LAK on r²SCAN geometries run on a-InGaZnO₄ at a low density of 5.24 g/cm³, O atom (bonded to 2 Ga and 1 Zn; 3.86 Å from the defect) at an O vacancy holding two H (charge +2; as one H on metal and a hydroxyl; the missing O was bonded to 2 Ga and 1 Zn; nearest metals Ga at 1.8 Å, Zn at 2.0 Å, Ga at 2.7 Å, Zn at 3.1 Å and Zn at 3.6 Å) (remark: such values missed their lab check; a learned potential made the glass) finished: ¹⁷O quadrupole coupling constant (C_Q) = 4.86 MHz